Computed values

Hf solute in NiSi₂ (space group Fm3̄m) (rich limits set by the pure elements or spontaneous vacancies, ignoring other compounds) was studied in optB86b-vdW on r2SCAN geometries (remark: the same calculation in r2SCAN missed its lab check; this route is in doubt), where its equilibrium activation energy of diffusion by Ni vacancies, from its most stable site (Ni-rich) equals 7.13 eV and its equilibrium activation energy of diffusion by Ni vacancies, from its most stable site (Si-rich) equals 4.67 eV.

Be solute in Al₃Ni₂ (space group P3̄m1) (rich limits set by the pure elements or spontaneous vacancies, ignoring other compounds) was studied in RPBE on r2SCAN geometries (remark: the same calculation in r2SCAN missed its lab check; this route is in doubt), where its equilibrium activation energy of diffusion by Ni vacancies, from its most stable site (Ni-rich) equals 5.65 eV, its equilibrium activation energy of diffusion by Al vacancies, from its most stable site (Ni-rich) equals 2.77 eV, its equilibrium activation energy of diffusion by Ni vacancies, from its most stable site (Al-rich) equals 2.73 eV and its equilibrium activation energy of diffusion by Al vacancies, from its most stable site (Al-rich) equals 4.81 eV.